Calculated properties

| compound | symmetry | system | method | remark | result |
|---|---|---|---|---|---|
| pristine Al(111) after an uptake of 14.5 O atoms nm⁻² | - | recoil ejection of Al from the surface, kick along the outward normal to the Al atom, which has 9 Al-Al and 3 Al-O bonds to the surface and lies 0.72 Å below the highest atom, 0.83 nm² cell at 0 K, one trajectory after a recoil of 10.19 eV | r²SCAN molecular dynamics | - | magnetic moment within the Al's atomic spheres (at 6.4 fs) 0.00 μB; magnetic moment within the Al's atomic spheres (at 13.06 fs) 0.00 μB; magnetic moment within the Al's atomic spheres (at 18.69 fs) 0.00 μB; magnetic moment within the Al's atomic spheres (at 25.83 fs) 0.00 μB; magnetic moment within the Al's atomic spheres (at 32.57 fs) 0.00 μB; magnetic moment within the Al's atomic spheres (at 42.06 fs) 0.00 μB |
| amorphous gallium zinc oxide with an atomic Ga:Zn ratio of 1:2 | - | O atom (bonded to 4 Zn; 3.83 Å from the defect) at an O vacancy with one H 3.8 Å away (charge -1; as H on metal; the missing O was bonded to 2 Ga and 1 Zn; the metals nearest to the vacant site are Zn at 1.7 Å, Ga at 1.8 Å, Zn at 2.1 Å, Zn at 2.4 Å and Zn at 2.8 Å) | LAK on r²SCAN geometries | such values missed their lab check; a learned potential made the glass; metals trap two of the electrons, and in HSE06 such forms are almost never as stable as charge +1 | quadrupole coupling C_Q of ¹⁷O 2.45 MHz |
| interstitial H in amorphous In2O3 (in cells of 150 atoms) | - | 150-atom sample no. 3 | DFT-r2SCAN | a learned potential made the glass; the activation energy is too high, to judge by measurements on In-Ga-Zn oxides | long-range migration barrier from the deepest site (charge +1) 1.23 eV |
| gas-phase dissociative ionization e⁻ + Nb(tBu)F4 → Nb(tBu)F3 + F⁺ + 2 e⁻ | - | - | r²SCAN-D4//ωB97X-D3(BJ) | not checked against measurements | thermochemical threshold energy at 0 K 23.06 eV |
| SiH3SiH2SiH2 adsorbed on Co/Si-terminated CoSi(100) precovered with 1.9 (EtCp) per nm² | - | 1.56 nm² cell | optB88-vdW//rev-vdW-DF2 | the same calculation in rev-vdW-DF2 missed its lab check on clean surfaces; an adsorbate has partly split; an adsorbed state may be short-lived; the clean surface was searched harder than the layer; the clean surface's cell may differ in width | change in adsorption energy from the clean surface (positive if weaker) 0.24 eV |
| Mn-decorated (20-21)[1-210] symmetric tilt grain boundary in hcp Ru | - | substituting for Ru, 1.39 solute atoms per nm² | PBEsol + Landauer transport | the same calculation in r2SCAN missed its lab check on pure metals' clean boundaries; what a magnetic solute adds depends strongly on the functional; may not be converged | specific resistance added to the clean boundary's 0.060 fΩ m²; specific resistance 0.532 fΩ m²; mean electron reflection probability 44.3 %; Landauer conductance per area 0.8323 ×10¹⁵ S/m² |
| F-terminated Si(100)-(2×1) (one F per dimer atom) | - | one impact of a neutral 25 eV Cl atom, incident along the normal, on a line that passes 1.31 Å from Si 2.5 Å below the top and 0.63 Å from Si 3.9 Å below the top, slab at 0 K, depths below the host's highest atom, negative above it | r²SCAN molecular dynamics | one trajectory, not a mean | kinetic energy of the slab (at 0.8 fs) 0.00 eV; kinetic energy of the slab (at 6.2 fs) 0.00 eV; kinetic energy of the slab (at 11.6 fs) 0.01 eV; kinetic energy of the slab (at 17 fs) 0.04 eV; kinetic energy of the slab (at 22.4 fs) 0.16 eV; kinetic energy of the slab (at 27.9 fs) 0.38 eV |
| aluminum adatom defect on an unsupported buckled honeycomb arsenic monolayer | - | - | r²SCAN+rVV10 | such values missed their lab check | transition level above valence band (+1/0) 0.87 eV; transition level below conduction band (+1/0) 1.05 eV; transition level relative to the vacuum level (+1/0) -4.80 eV; transition level above valence band (0/-1) 1.67 eV; transition level below conduction band (0/-1) 0.25 eV; transition level relative to the vacuum level (0/-1) -4.00 eV |
| Ti adatom on freestanding monolayer 2H-WSe$_2$ under 4% biaxial tensile strain | - | - | r²SCAN+rVV10 | a shallow level, mostly set by the cell's size; depends on the cell's size; the same atoms are lower as another defect; such values missed their lab check | transition level above valence band (+1/0) 0.73 eV; transition level below conduction band (+1/0) 0.39 eV; transition level relative to the vacuum level (+1/0) -4.68 eV |
| rutile TiO2 with 1 Y for Ti and 1 V for Ti in 16 formula units | - | lowest arrangement found, stress-free, space group P1, the ideal rutile cell's axes a ≤ b | DFT (LDA) | not checked against measurements; the rutile cell can't hold a distortion that may lower it; undoped rutile TiO2 comes out much too soft; includes local shifts around the defects | mean polar displacement of Ti along a 0.004 Å; mean polar displacement of Ti along b 0.002 Å; mean polar displacement of Ti along c 0.016 Å |
| 5-atom Pd nanocluster on a bare rutile TiO$_2$(110) support | - | lowest form found, unreacted with the surface | DFT-PBEsol | the same calculation in r2SCAN+rVV10 missed its lab check; depends on the slab's thickness | binding energy per atom against isolated adatoms (positive if bound) 1.12 eV; energy to detach one atom as an isolated adatom 1.80 eV; energy per atom relative to the bulk metal 1.47 eV; binding energy per atom against free atoms (positive if bound) 2.98 eV; energy to split into adsorbed clusters of 3 and 2 atoms 2.68 eV |
| amorphous indium zinc oxide with an atomic In:Zn ratio of 1:5 | - | O atom (bonded to 1 In and 3 Zn at 2.01 to 2.19 Å), defect-free, quenched sample 4 | DFT-r2SCAN | such values missed their lab check; a learned potential made the glass | quadrupole coupling C_Q of ¹⁷O -4.07 MHz; field-gradient asymmetry η 0.26 |
| a-HfO$_2$ between two TiN(111) contacts (5.2 extra O/nm²) | - | O atom (bonded to 2 Hf at 2.06 to 2.33 Å and 3 Ti at 2.22 to 2.36 Å; 1.4 Å outside the electrode's outer plane) in a stack | LAK ΔSCF on r²SCAN geometries | atoms' shifts narrowly missed their lab check; one small model of the interface; the stack has a lower, rebuilt form; the shift's zero is unsure by a few tenths of an eV | core-level O 1s binding-energy shift (relative to the mean line 3 to 5.5 Å from the metal in the amorphous HfO2) 0.14 eV |
| gaseous BeBr | - | name: beryllium monobromide | G0W0@ωB97X-D3(BJ)//ωB97X-D3(BJ) | not checked against measurements | binding energy of occupied level 1 (counted from the highest, with levels of like energy grouped) 8.8 eV; binding energy of occupied level 2 (counted from the highest, with levels of like energy grouped) 11.4 eV; binding energy of occupied level 3 (counted from the highest, with levels of like energy grouped) 13.2 eV; binding energy of occupied level 4 (counted from the highest, with levels of like energy grouped) 13.5 eV; binding energy of occupied level 5 (counted from the highest, with levels of like energy grouped) 24.2 eV |
| α-Al$_2$O$_3$ | R-3c, no. 167 | Cu$_\text{i}$–La$_\text{Al}$ complex, charge 0, spin 1/2, about C1 symmetry, nucleus: O with 4 Al at 1.87 to 2.09 Å, 3.32 Å from the atom with the most spin | DFT-HSE06 | this charge is never the stable one | isotropic ¹⁷O hyperfine coupling a -34.5 MHz; axial ¹⁷O hyperfine coupling b (A∥ = a + 2b) -3.00 MHz; quadrupole coupling eQVzz/h of ¹⁷O 1.66 MHz; field-gradient asymmetry η 0.72; net spin on the atom (in its Voronoi cell) 0.028 electrons; net s spin on the atom (in its PAW sphere) 0.004 electrons |
| amorphous phase of In-Ga-Zn-O with 2:1:3 cation stoichiometry | - | O atom (bonded to 1 In, 1 Ga and 1 Zn; 2.72 Å from the defect) at interstitial H (charge -1; as H on metal; nearest metals Zn at 1.7 Å, Zn at 1.8 Å, Zn at 1.9 Å, Ga at 3.5 Å and In at 3.5 Å) | DFT-r2SCAN | such values missed their lab check; a learned potential made the glass; usually not the lowest form at this charge; includes a lasting rearrangement of the glass | quadrupole coupling C_Q of ¹⁷O 5.77 MHz; field-gradient asymmetry η 0.12 |